TiZrHf2O8 in P-4m2, periodic 1/1 multilayer by GLLB-SC (remark: doubtful) => reciprocal of the direction-averaged inverse hole effective mass 1.487 mₑ
AgAuO in Cmme by AM05 (remark: doubtful: it relaxed to a cell whose proportions differ from the given one's by over 8%) => reciprocal of the direction-averaged inverse hole effective mass 0.251 mₑ
Bi2LiNaTe4 in Pmma, periodic 2/2 multilayer by r2SCAN+rVV10 (remark: doubtful: differences from other cells or methods may come from unequal k-meshes, smearings or other settings) => reciprocal of the direction-averaged inverse hole effective mass 0.592 mₑ
SnZnO2 in P4/nmm, periodic 2/2 multilayer by PBE+D3(BJ) => reciprocal of the direction-averaged inverse hole effective mass 0.671 mₑ
GaAlSc2N4 in P3m1, periodic 1/1 multilayer by PBE => reciprocal of the direction-averaged inverse hole effective mass 4.818 mₑ
ordered MoS0.5Se1.5 in P3m1 by GFN1-xTB (tight binding) (remark: doubtful: it relaxed to a cell whose proportions differ from the given one's by over 8%) => reciprocal of the direction-averaged inverse hole effective mass 1.249 mₑ
4H-ZnS in P63mc by GLLB-SC => reciprocal of the direction-averaged inverse hole effective mass 0.450 mₑ [observed: ZnS (phase not stated): hole mass 0.58 m_e]
Cs2V2I3Br3 in P-3m1, 2 + 2 superlattice by r2SCAN (remark: not the ground state; doubtful) => reciprocal of the direction-averaged inverse hole effective mass 4.298 mₑ
WMoSSe3 in P3m1, periodic 2/2 multilayer by PBE+D3(BJ) => reciprocal of the direction-averaged inverse hole effective mass 0.889 mₑ
SnRbCsCl6 in R-3m, periodic 2/2 multilayer by LDA (remark: doubtful) => reciprocal of the direction-averaged inverse hole effective mass 1.510 mₑ
CsCl-type CsBr in Pm-3m by AM05 (remark: doubtful) => reciprocal of the direction-averaged inverse hole effective mass 1.323 mₑ
ordered Sc0.5In0.5N in P3m1, periodic 2/2 multilayer by revPBE => reciprocal of the direction-averaged inverse hole effective mass 0.593 mₑ
AgNaCl2 in Pmmn, periodic 2/2 multilayer by PBEsol (remark: doubtful) => reciprocal of the direction-averaged inverse hole effective mass 1.251 mₑ
bismuth scandate in R3m by PBEsol => reciprocal of the direction-averaged inverse hole effective mass 1.633 mₑ
hexagonal delafossite copper scandium oxide by PW91 (remark: doubtful) => reciprocal of the direction-averaged inverse hole effective mass 1.960 mₑ